DFT results

an extra Ir atom in organosilicate glass (SiCOH) with two methyl groups to three Si, mean over cells' lowest sites by r2SCAN+rVV10 on r2SCAN geometries (remark: not checked against measurements; the glass is a bond-switching model) -> transition level above valence band (+1/0) 2.79 eV, transition level above valence band (0/-1) 3.82 eV
ordered Hf0.5Zr0.5O2 (space group P-1), point defect B_Zr, alloy with an ordered atomic arrangement by HSE06 (remark: the host's gap may be too narrow; not checked against measurements) -> transition level above valence band (+3/-1) 1.01 eV, transition level below conduction band (+3/-1) 4.44 eV
rock salt magnesium monoxide, point defect Ti_i by HSE06 (remark: a lower state may be missing; less sure for a partly filled d or f shell; the host's gap may be too narrow; this method missed its lab check) -> transition level above valence band (+3/+2) 4.15 eV, transition level below conduction band (+3/+2) 2.39 eV, transition level above valence band (+2/+1) 4.93 eV, transition level below conduction band (+2/+1) 1.61 eV, transition level above valence band (+1/0) 6.21 eV, transition level below conduction band (+1/0) 0.32 eV
amorphous BN (sp²-bonded) containing one interstitial Ga atom, most stable site in each amorphous cell, cell-averaged by HSE06 on r2SCAN geometries (remark: not checked against measurements; the glass is a bond-switching model; charge or spin leaves the guest in some cells; an electronic state is unsure; a charge between them is left out, as it didn't stay on the guest; inside a band) -> transition level above valence band (+3/+1) -0.30 eV